First-principles data

## aqueous-phase [Fe(C4H4O6)(H2O)4]+, octahedral, sextet, ligand bound by 1 alcohol O and 1 carboxyl O, protonated at alcohol O and carboxyl O; ligand, in any protonation state: L-tartrate
B3LYP-D4/C-PCM with no outer waters results
d(O–H) of the most positively charged hydrogen: 0.972 angstrom
zero-point vibrational energy (ZPVE): 504.3 kJ/mol
coordination number of iron: 6

## H3PO2 in water, singlet, protonated at O; ligand, in any protonation state: hypophosphite
B3LYP-D4/C-PCM with no outer waters results
d(O–H) of the most positively charged hydrogen: 0.975 angstrom
zero-point vibrational energy (ZPVE): 97.7 kJ/mol

## aqueous [InF2(OH)(H2O)3], octahedral, singlet
B3LYP-D4/C-PCM with no outer waters results
d(O–H) of the most positively charged hydrogen: 0.972 angstrom
zero-point vibrational energy (ZPVE): 231.3 kJ/mol
coordination number of indium: 6

## [Al(C2H4NO2)(H2O)4]²⁺(aq), octahedral, singlet, ligand bound by 1 O on N and 1 carbonyl O, protonated at amide N; ligand, in any protonation state: acetohydroxamate
B3LYP-D4/C-PCM with no outer waters results
d(O–H) of the most positively charged hydrogen: 0.973 angstrom
zero-point vibrational energy (ZPVE): 448.9 kJ/mol
coordination number of aluminum: 6

## aqueous [TeO2(OH)]⁻, trigonal pyramidal, singlet
B3LYP-D4/C-PCM with no outer waters results
d(O–H) of the most positively charged hydrogen: 0.975 angstrom
zero-point vibrational energy (ZPVE): 44.0 kJ/mol
coordination number of tellurium: 3

## [WO2(C2H4NO2)(C2H5NO2)(OH)](aq), distorted octahedral, singlet, ligand bound by 1 amine N and 2 carboxyl O, protonated at amine N; ligand, in any protonation state: glycinate
B3LYP-D4/C-PCM with no outer waters results
d(O–H) of the most positively charged hydrogen: 0.971 angstrom
zero-point vibrational energy (ZPVE): 455.5 kJ/mol
coordination number of tungsten: 6

## [Cu(H2O)6]²⁺(aq), octahedral, doublet
B3LYP-D4/C-PCM with no outer waters results
d(O–H) of the most positively charged hydrogen: 0.973 angstrom
zero-point vibrational energy (ZPVE): 385.2 kJ/mol
Cu–L sym. str. harmonic freq.: 373 1/cm
coordination number of copper: 6

## aqueous-phase [HfCl2(OH)3(H2O)]−, octahedral, singlet
B3LYP-D4/C-PCM with no outer waters results
d(O–H) of the most positively charged hydrogen: 0.971 angstrom
zero-point vibrational energy (ZPVE): 161.7 kJ/mol
coordination number of hafnium: 6